Compound, System, Method, Remark, Result
4H-carborundum, "pair made of a Si-on-C antisite and a Ga-on-Si substitution (SiC–GaSi), 4H polytype, charge 0, spin 1/2, on the hexagonal site of Si and the quasi-cubic site of C, about Cs symmetry, nucleus: Si with 3 Si at 2.15 to 2.16 Å and 1 Ga at 2.29 Å, part of the defect and with the most spin", r2SCAN on HSE06 geometries, -, N↑ − N↓ in the atom's Voronoi cell 0.340 electrons
gaseous SiCpH2, name: (cyclopentadienyl)dihydridosilicon, G0W0@ωB97X-D3(BJ)//ωB97X-D3(BJ), not checked against measurements, "E_B of occupied level 1 (numbered from the HOMO, degenerate levels grouped) 7.9 eV; E_B of occupied level 2 (numbered from the HOMO, degenerate levels grouped) 8.7 eV; E_B of occupied level 3 (numbered from the HOMO, degenerate levels grouped) 8.9 eV; E_B of occupied level 4 (numbered from the HOMO, degenerate levels grouped) 10.1 eV; E_B of occupied level 5 (numbered from the HOMO, degenerate levels grouped) 10.4 eV; E_B of occupied level 6 (numbered from the HOMO, degenerate levels grouped) 12.2 eV"
Rh segregated at the Σ5 (310)[001] symmetric tilt grain boundary in fcc Cu, 1 solute atom per 0.81 nm², DFT (PBEsol), only its sign in r2SCAN was checked against measurements, "change in Griffith work of interfacial separation per solute atom (Rice-Wang, negative if embrittling), solute at the energetically preferred site on either fracture surface 0.29 eV"
"first transition state (TS1) in the aqueous reaction of H2O with Si(OH)2F-OSiH3 (SiO2 model cluster, Si-O bond cleavage)", "4 further explicit waters, in pure water, associative path; at this point: Si-O forms", B3LYP-D4/C-PCM, -, Si–O distance to the leaving group 1.637 Å; imaginary frequency (absolute value) 85 cm^-1; silicon–oxygen separation along the forming bond 2.187 Å; ∠(incoming group···central atom–leaving group) 82 deg
lone strontium adatom on suspended monolayer 1H-MoTe2 with a molybdenum monovacancy, -, r2SCAN+rVV10, not checked against measurements; a trap on the path costs more to leave; leaving the opening costs more, trans-sheet penetration energy barrier measured from the as-landed position 1.24 eV
a single Ir adatom on monolayer 1T-HfS2, -, r2SCAN+rVV10 in VASP, this method missed its lab check on barriers; a lower route may have been missed, lowest hopping diffusion barrier 0.457 eV
"MFM capacitor at V = 0 (film: Pca21 Hf0.5Zr0.5O2 (001), both electrodes: TaN (111) with Ta termination)", "8 cation planes thick, ordered alloy, rock-salt TaN strained to fit the film, abrupt single-domain model, polarization counted from cubic fluorite, with 1 O removed for each outermost cation at its top interface, polarized toward the top interface", LDA on r2SCAN+rVV10 geometries, the same calculation in HSE06 missed its lab check; an electrode reconstructed, n-type Schottky barrier with polarisation pointing away from the interface 0.72 eV; electron barrier Φ_e at the interface with positive bound polarization charge 0.40 eV; hole barrier height for polarization directed away from the interface 3.25 eV; Φ_p (P pointing toward the interface) 3.57 eV
surface decomposition of SiI2CH3* to SiICH3* + I* on the Si termination of Mo5Si3(110), -, RPBE//rev-vdW-DF2, -, activation energy (E_a) relative to the adsorbed reactant state 0.24 eV
amorphous indium zinc oxide (In:Zn = 1:3 in atomic ratio) with interstitial oxygen, "at a site where it sits at charge 0 as a peroxide ion, one O bonded to Zn at 1.98, 2.04 and 2.42 Å, the other O to Zn at 1.98 and 2.04 Å, E_F at the CBM, referenced to ½O2", DD-PBE0, "a learned potential made the glass; not checked against measurements, and a related check on crystals missed; one site in one model; includes a lasting rearrangement of the glass", charged-state formation energy (q = -2) -1.05 eV
TaH2I3 + SiH4 → TaH3I2 + SiH3I (gas-phase ligand exchange), -, transition-state theory with Eckart tunneling on CCSD(T)//ωB97X-D3(BJ), "not checked against measurements; its basis overbinds saddles with such heavy atoms, so the barrier is probably too low", log10 of the bimolecular rate constant in cm³/(molecule·s) at 100 °C (high-pressure limit) -25.6; log10 of the bimolecular rate constant in cm³/(molecule·s) at 200 °C (high-pressure limit) -23.1; log10 of the bimolecular rate constant in cm³/(molecule·s) at 300 °C (high-pressure limit) -21.4; log10 of the bimolecular rate constant in cm³/(molecule·s) at 400 °C (high-pressure limit) -20.2
adsorbate-free monoclinic HfO2(-111), "band of the Mo-Cl stretch of Cl bonded to Mo (one mode per cell) at the reacting site after the step MoCl5 → MoCl4* + Cl*, 1.3 nm² supercell", rev-vdW-DF2, the product may have lower forms, d_avg of the bonds involved in the stretching mode 2.258 Å
non-crystalline In–Ga–Zn oxide with [In]:[Ga]:[Zn] = 1:2:1, "O atom (neighbours Ga at 1.85 Å (which has 4 O), Ga at 1.86 Å (4 O), Zn at 2.00 Å (4 O); 3.36 Å from the defect) at an O vacancy (charge +2; the missing O was bonded to 2 Ga and 1 Zn; nearest metals Zn at 2.1 Å, Ga at 2.3 Å, Ga at 2.9 Å, Ga at 3.0 Å and Zn at 3.7 Å)", HSE06 on r2SCAN geometries, such values missed their lab check; a learned potential made the glass, ¹⁷O quadrupolar coupling constant C_Q -3.04 MHz; electric field gradient asymmetry parameter 0.80